Hf2Si (dihafnium silicide), slab model of the (100) surface, roughly 10 Å in thickness, outermost Hf sites occupied by Zr; vdW-DF-cx; WF: 2.2 eV
NiAu2Zn2, (001) film, about 11 Å thick (on the ordered crystal's own axes), with Li for the outermost Zn; DFT-LDA; WF: 3.2 eV
ordered Ga0.4Al0.6 [R-3m, No. 166], (10-11) face, 10.0 Å thick film; MGGAC; WF: 4.4 eV
SnPt2Y, slab model of the (10-10) surface, roughly 12 Å in thickness, outermost Pt sites occupied by Pd; optPBE-vdW; WF: 3.8 eV
Rh2MoTi3 [P4/mmm, No. 123], (110) face, 6.6 Å thick film; HSE12s; WF: 4.4 eV
Ag3Pt2 [R-3m, No. 166], (10-11) face, 9.6 Å thick film; r²SCAN (remark: doubtful); WF: 4.7 eV
Cu2CeSi2 [I4/mmm, No. 139], (100) face, 4.0 Å thick film; r²SCAN; WF: 3.8 eV
ordered Ta0.5Nb0.5Mo [P4/mmm, No. 123], (110) face, 4.5 Å thick film; r²SCAN; WF: 4.5 eV